Computed values

At the ωB97X-D3(BJ) level, the gas-phase reaction WOCl3I + HI → WOCl2I2 + HCl shows a r_W–I (new bond in product 1) of 2.63 Å, a MBO of the newly formed W–I bond in product 1 of 1.11, a net atomic charge of W in the first product by Hirshfeld partitioning of 0.58 e, a d(H–Cl) of the new bond in the second product of 1.28 Å and a Mayer bond order of the second product's new hydrogen–chlorine bond of 0.99.